{"compound": "As3PPd2Rb4", "space_group": "Pm", "method": "rev-vdW-DF2", "Rb2PdP2–Rb2PdAs2 mixing energy (Cmcm endmembers as reference) [meV per atom]": 2.744}